Computed values

At the r²SCAN level, RuNb2O6 (P21212, no. 18) shows a calculated band gap of 1.2 eV.